Simulation summary

According to r2SCAN, La₃Zn₂ (space group I4/mmm) has a mean Bader basin volume (La) of 29.0 Å³ and a mean Bader basin volume (Zn) of 28.1 Å³.
At the r2SCAN level, NpAs2 (space group P4/nmm) shows a mean Bader basin volume (Np) of 19.6 Å³ and a mean Bader basin volume (As) of 23.1 Å³.
At the r2SCAN level, Sr₂N₂F (space group C2/c) shows a mean Bader basin volume (Sr) of 18.9 Å³, a mean Bader basin volume (N) of 16.7 Å³ and a mean Bader basin volume (F) of 18.6 Å³.
According to r2SCAN+rVV10, Pa₂Se₄Br (space group Ima2) has a mean Bader basin volume (Pa) of 20.4 Å³, a mean Bader basin volume (Se) of 31.2 Å³ and a mean Bader basin volume (Br) of 32.6 Å³.
According to r2SCAN, CrTi3Se6 (space group R-3) has a mean Bader basin volume (Cr) of 11.4 Å³, a mean Bader basin volume (Ti) of 9.9 Å³ and a mean Bader basin volume (Se) of 27.4 Å³.
At the r2SCAN level, Mg5Rh2 (space group R-3m) shows a mean Bader basin volume (Mg) of 6.7 Å³ and a mean Bader basin volume (Rh) of 43.6 Å³.
According to r2SCAN, V₄CoIr₅ (space group P4/mmm) has a mean Bader basin volume (V) of 9.1 Å³, a mean Bader basin volume (Co) of 9.9 Å³ and a mean Bader basin volume (Ir) of 17.8 Å³.
According to r2SCAN+rVV10, Rb₆CdBr₈ (space group Fm3̄m) has a mean Bader basin volume (Rb) of 29.0 Å³, a mean Bader basin volume (Cd) of 17.6 Å³ and a mean Bader basin volume (Br) of 44.0 Å³.
At the r2SCAN level, BaPd₅P₃ (space group Cmcm) shows a mean Bader basin volume (Ba) of 24.7 Å³, a mean Bader basin volume (Pd) of 16.7 Å³ and a mean Bader basin volume (P) of 16.4 Å³.
According to r2SCAN, LaCo2BC (space group Cmcm) has a mean Bader basin volume (La) of 17.6 Å³, a mean Bader basin volume (Co) of 11.9 Å³, a mean Bader basin volume (B) of 11.8 Å³ and a mean Bader basin volume (C) of 11.0 Å³.
At the r2SCAN+rVV10 level, Ba₃BiAs (space group Cmmm) shows a mean Bader basin volume (Ba) of 33.9 Å³, a mean Bader basin volume (Bi) of 65.5 Å³ and a mean Bader basin volume (As) of 51.1 Å³.
According to r2SCAN+U, K₂TlCeBr₆ (space group P2₁/c) has a mean Bader basin volume (K) of 23.4 Å³, a mean Bader basin volume (Tl) of 33.3 Å³, a mean Bader basin volume (Ce) of 21.0 Å³ and a mean Bader basin volume (Br) of 45.1 Å³.